| crystal | space group | theory | ΔHf [eV per atom] |
|---|---|---|---|
| Al₂CoNi | Fm3̄m | DFT-PBE | -0.59 |
| BLiMgO₃ | C2/c | DFT-r2SCAN | -2.71 |
| BiNiO₆Re | P312 | r2SCAN+U | -1.56 |
| TiSnF8 | Amm2 | r2SCAN+rVV10 | -3.13 |
| AsCs₂Fe₂P | P4mm | DFT-r2SCAN | -0.39 |
| BaLaBr5 | P21/m | r2SCAN+rVV10 | -2.32 |
| F₁₅ScV₂Zr₂ | R3c | r2SCAN+U | -3.77 |
| Ac2CuGa | Fm-3m | DFT-PBEsol | -0.24 |